{"compound": "anatase TiO2", "space_group": "I41/amd", "system": "interstitial Ru", "method": "r2SCAN with HSE06 band edges", "remark": "a lower state may be missing; an unsure finite-size correction; the guest may have taken a host atom's site; such peaks were too low in GaN", "PL peak position for radiative electron capture by the +5 charge state [eV]": 1.19}
{"compound": "InGaZnO₄", "space_group": "P2/m", "system": "zinc–oxygen divacancy, with its cations ordered, in its lowest form at each charge", "method": "HSEsol", "remark": "not checked against measurements", "(+1/0) CTL above the VBM [eV]": 0.47, "dε(+1/0)/dP, referenced to the VBM [meV/GPa]": -7, "pressure coefficient of E_C − ε(+1/0) [meV/GPa]": 29}
{"compound": "monoclinic ZrO₂", "space_group": "P2₁/c", "system": "Ti at the Zr position, charge +1, spin 1/2, about C1 symmetry, nucleus: Zr with 7 O at 2.04 to 2.26 Å, 2.26 Å from the atom with the most spin", "method": "r2SCAN on HSE06 geometries", "remark": "hardly checked against measurements for such a metal; a lower, rearranged state exists; the isotropic part lacks core polarization; in a test radical the isotropic part was over 25% off the all-electron value", "⁹¹Zr anisotropic hyperfine coupling constant b (A∥ = a + 2b) [MHz]": 0.42}
{"compound": "a-Ga₂O₃", "system": "reaction Ga-O + H2O → Ga-OH + H-O of one molecule with one Ga-O bond, at one 1.82 Å bond picked as typical, with the attacked Ga bonded to 4 O, and the leaving O to 3 Ga at angles of 119° and 133° to the bond, in the product", "method": "r2SCAN+rVV10", "remark": "a learned potential made the glass; other bonds change too; the attacked bond doesn't fully break", "q_Bader(attacked Ga) [e]": 1.98, "leaving O Bader charge [e]": -1.31, "q_Bader(O of the molecule) [e]": -1.31, "net Bader charge on the transferring H [e]": 0.65}
{"compound": "gaseous RuF2(CO)", "system": "name: carbonyldifluororuthenium", "method": "ωB97M-V//ωB97X-D3(BJ)", "remark": "not checked against measurements", "vertical ionization energy [eV]": 9.93, "adiabatic ionization energy [eV]": 9.31, "EA_vert [eV]": 2.49, "EA (adiabatic) [eV]": 2.68, "first VDE of the corresponding monoanion [eV]": 2.95}
{"compound": "β-Si3N4", "space_group": "P63/m", "system": "Au on Si's site, charge 0, spin 1/2, about C1 symmetry, nucleus: N with 2 Si at 1.68 to 1.70 Å and 1 Au at 1.95 Å, 3.27 Å from the atom with the most spin", "method": "r2SCAN on HSE06 geometries", "remark": "the ground state is unsure; in a test radical the isotropic part was over 25% off the all-electron value", "¹⁴N Fermi contact hyperfine constant [MHz]": 7.52, "nitrogen-14 anisotropic hyperfine parameter (A∥ − a)/2 [MHz]": 5.81}
{"compound": "normal-density amorphous SiO₂ generated by bond switching", "system": "reaction Si-O + HF → Si-F + H-O of one molecule with one Si-O bond, at one 1.63 Å bond picked as typical, with the attacked Si bonded to 4 O, and the leaving O to 2 Si at an angle of 130° to the bond, in the product", "method": "r2SCAN+rVV10", "remark": "the glass is a bond-switching model", "Si–O distance (attacked atom to leaving atom) [Å]": 2.58, "Si–F_mol distance at the attacked Si [Å]": 1.59, "separation between the incoming molecule's F and the transferred H [Å]": 3.31, "distance d(O–H) between the leaving and transferred atoms [Å]": 0.98}
{"compound": "adsorbed SiH₃Br on Mo(111)", "method": "rev-vdW-DF2", "ΔZPE of adsorption [eV]": -0.07, "adsorbate net charge from Bader charge analysis [e]": -0.80, "Δφ on adsorption at 1.2 nm² per adsorbate [eV]": 0.28, "highest adsorbate normal-mode frequency (harmonic approximation) [cm⁻¹]": 2111}